When CCHCH2CHCCH2CH2CO(ads) → CCHCH2CHCCHCH2CO(ads) + H(ads) on the Pt(111) surface is calculated with harmonic transition-state theory on rev-vdW-DF2 (remark: this method missed its lab check on barriers), the log10(kf/s⁻¹) at 200 °C is 3.9, the log10(kf/s⁻¹) at 300 °C is 5.6, the log10(kf/s⁻¹) at 400 °C is 6.7 and the lg(k_rev/s⁻¹) at 300 °C, site-normalised, unit coverages is 4.2.